First-principles data

According to PBE, B-type Sc2O3 (C2/m) (remark: doubtful: it includes the strain energy of another functional's geometry) has an energy relative to the R-3c structure of 36.35 meV/atom.

According to AM05, hexagonal La$_{5}$Bi$_{3}$ (P6$_{3}$/mcm) (remark: doubtful: it includes the strain energy of another functional's geometry) has a formation energy of -0.85 eV/atom.

At the SevenNet-0 (machine-learned potential) level, Cs2LiSbI6 (Fm-3m) shows a lowest optical phonon at the zone centre (negative if imaginary) of -27.94 cm⁻¹.

At the vdW-DF-cx level, wurtzite cadmium sulfide (P6$_{3}$mc) (+2% (10$\bar{1}$0) biaxial strain) shows a lowest optical phonon at the zone centre (negative if imaginary) of 37.68 cm⁻¹.